DFT results

At the HSE06 level, a pair made of a magnesium-for-hafnium substitution and the hydrogen interstitial (Mg_Hf–H_i) in HZO (HfZrO4) (Pc) (total magnetic moment 1 μB for q = -2 and 0 μB for q = -3) (remark: one charge is never the lowest (negative U); the pair isn't bound at some charges; one vibration describes it poorly; from an extrapolated curve; such values missed their lab check) shows a Huang–Rhys S of the final charge state -3 after a vertical transition at the geometry of charge state -2 of 67.
At the DD-r2SCAN level, a pair made of an aluminum-for-silicon substitution and the hydrogen interstitial (Al_Si–H_i) in quartz (silica) (P3221) (total magnetic moment 0 μB for q = 0 and 1 μB for q = -1) (remark: one charge is never the lowest (negative U); one vibration describes it poorly; such values missed their lab check) shows a Huang–Rhys S of the final charge state 0 after a vertical transition at the geometry of charge state -1 of 60, an effective mode energy in charge state 0, one-dimensional 0/-1 configuration coordinate of 106 meV and an effective mode energy in charge state -1, one-dimensional 0/-1 configuration coordinate of 36 meV.
According to HSE06, a pair made of substitutional bismuth and the silicon self-interstitial (Bi_Si–Si_i) in silicon-I (total magnetization (μB): 1 for q = +2, 0 for q = +1, metastable minimum for q = +2) (remark: one charge is never the lowest (negative U); the pair isn't bound at some charges; one vibration describes it poorly; such values missed their lab check) has a Huang–Rhys S of the final charge state +2 after a vertical transition at the geometry of charge state +1 of 25, an effective mode energy in charge state +2, one-dimensional +2/+1 configuration coordinate of 11 meV, a Huang–Rhys S of the final charge state +1 after a vertical transition at the geometry of charge state +2 of 27, an effective mode energy in charge state +1, one-dimensional +2/+1 configuration coordinate of 19 meV and a 0 K emission peak width (FWHM) for capture of a CBM electron by the +2 charge state of 0.15 eV.
At the HISS level, a pair made of a carbon-for-silicon substitution and a germanium-for-silicon substitution (C_Si–Ge_Si) in beta-silicon nitride (total magnetization (μB): 0 for q = -2, 1 for q = -3, metastable minimum for q = -2) (remark: one charge is never the lowest (negative U); one vibration describes it poorly; such values missed their lab check) shows a Huang–Rhys S of the final charge state -2 after a vertical transition at the geometry of charge state -3 of 28, an effective mode energy in charge state -2, one-dimensional -2/-3 configuration coordinate of 62 meV, an effective mode energy in charge state -3, one-dimensional -2/-3 configuration coordinate of 55 meV and an emission FWHM at 0 K for hole capture in charge state -3 of 0.41 eV.
According to DD-r2SCAN, an oxygen vacancy (V_O) in α-quartz germanium dioxide (P3121) (total magnetic moment 0 μB for q = +2 and 1 μB for q = +1) (remark: one charge is never the lowest (negative U); one vibration describes it poorly; an unsure charge correction; such values missed their lab check) has a Huang–Rhys S of the final charge state +2 after a vertical transition at the geometry of charge state +1 of 91, an effective mode energy in charge state +2, one-dimensional +2/+1 configuration coordinate of 24 meV, an effective mode energy in charge state +1, one-dimensional +2/+1 configuration coordinate of 25 meV and an emission FWHM at 0 K for hole capture in charge state +1 of 0.51 eV.
At the r2SCAN level, As on N's site in wurtzite AlN (P63mc) (net spin 1 μB at charge +3 and 2 μB at charge +2) (remark: the spin is unsure; a lower electronic state was found; one vibration describes it poorly; one charge would lose its carrier to a band; such values missed their lab check) shows a Huang–Rhys S of the final charge state +3 after a vertical transition at the geometry of charge state +2 of 13, an effective mode energy in charge state +3, one-dimensional +3/+2 configuration coordinate of 37 meV, a Huang–Rhys S of the final charge state +2 after a vertical transition at the geometry of charge state +3 of 55, an effective mode energy in charge state +2, one-dimensional +3/+2 configuration coordinate of 47 meV and a 0 K emission peak width (FWHM) for capture of a CBM electron by the +3 charge state of 0.54 eV.